When Cl_i migration in cubic Sc2O3 (Ia-3) (path: the lowest for long-range travel, charge +1) is calculated with r2SCAN meta-GGA (remark: a rival form or path lies close; not checked against measurements), the migration barrier at a hydrostatic volume change of -1.5% is 1.754 eV, the migration barrier at a hydrostatic volume change of +1.5% is 1.900 eV, the migration barrier at +2% biaxial strain in the (001) plane in the most favourable orientation is 1.832 eV, the migration barrier at -1% strain under uniaxial stress along [110] in the most favourable orientation is 1.810 eV and the migration barrier at +1% strain under uniaxial stress along [110] in the most favourable orientation is 1.814 eV.

When Ag_i migration in zinc-blende GaP (path: the lowest for long-range travel, charge +1) is calculated with r2SCAN meta-GGA (remark: a rival form or path lies close; not checked against measurements), the migration barrier at a hydrostatic volume change of -1.5% is 0.349 eV, the migration barrier at a hydrostatic volume change of +1.5% is 0.297 eV, the migration barrier at -2% biaxial strain in the (001) plane in the most favourable orientation is 0.366 eV, the migration barrier at +2% biaxial strain in the (001) plane in the most favourable orientation is 0.285 eV, the migration barrier at -1% strain under uniaxial stress along [110] in the most favourable orientation is 0.315 eV and the migration barrier at +1% strain under uniaxial stress along [110] in the most favourable orientation is 0.297 eV.

We ran DFT (PBEsol) on Cu migration by the vacancy mechanism in rock-salt ZrN (Fm-3m) (path: the lowest for long-range travel, on Zr's site, paired with a vacancy of Zr) (remark: a rival form or path lies close; not checked against measurements) and found that its migration barrier at a hydrostatic volume change of -1.5% is 3.181 eV, its migration barrier at a hydrostatic volume change of +1.5% is 3.075 eV, its migration barrier at +2% biaxial strain in the (001) plane in the most favourable orientation is 2.848 eV, its migration barrier at -1% strain under uniaxial stress along [100] in the most favourable orientation is 3.106 eV and its migration barrier at +1% strain under uniaxial stress along [100] in the most favourable orientation is 3.074 eV.